Calculated properties

According to r²SCAN, a Re-on-Co substitution in CoSi (P2₁3) (remark: not checked against measurements; it's magnetic in only some functionals) has an E_f − E_f,min for Re sites, Co-rich limit bounded by zero native defect formation energy of 0.10 eV, an E_f − E_f,min for Re sites, Si-rich limit bounded by zero native defect formation energy of 0.00 eV and a relative formation energy of Re (most stable site = 0) at chemical potentials midway between the two limits of 0.00 eV.

At the r²SCAN level, a Re interstitial in CoSi₂ (Fm3̄m) (remark: not checked against measurements) shows an E_f − E_f,min for Re sites, Co-rich limit bounded by zero native defect formation energy of 0.08 eV, an E_f − E_f,min for Re sites, Si-rich limit bounded by zero native defect formation energy of 0.00 eV and a relative formation energy of Re (most stable site = 0) at chemical potentials midway between the two limits of 0.00 eV.

At the RPBE level, Re on Ti's site in TiSi2 (Fddd) (with a the shortest axis and c the longest) (remark: not checked against measurements) shows an E_f − E_f,min for Re sites, Ti-rich limit bounded by zero native defect formation energy of 0.00 eV, an E_f − E_f,min for Re sites, Si-rich limit bounded by zero native defect formation energy of 0.00 eV and a relative formation energy of Re (most stable site = 0) at chemical potentials midway between the two limits of 0.00 eV.